Compound & Space group & Method & Remark & Formation energy [eV/atom] \\
\hline
YCoGa$_5$ & P4/mmm, tetragonal & DFT (PBEsol) & doubtful: it includes the strain energy of another functional's geometry & -0.52 \\
K$_2$CdH$_2$Br$_2$ & P4/mmm, tetragonal & PBE+D3 & doubtful: it includes the strain energy of another functional's geometry & -0.89 \\
RuCo$_7$ & Cmm2, orthorhombic & DFT (PBE) & - & 0.08 \\
Fe$_2$CoNi & P4/mmm, tetragonal & PET-OMat-S (machine-learned potential) & - & 0.01 \\
WReS2Se2 & P-6m2 & SCAN & doubtful: it includes the strain energy of another functional's geometry & -0.40 \\
Zn7S3Se2Te2 & Imm2 & PBEsol+D3(BJ) & doubtful: it includes the strain energy of another functional's geometry & -0.57 \\
In$_2$Ga$_2$AlN$_5$ & C222$_1$, orthorhombic & PET-OMAD-S (machine-learned potential) & - & -0.50 \\
YInAl$_2$N$_4$ & P2/m, monoclinic & RPBE & doubtful: it includes the strain energy of another functional's geometry & -0.60 \\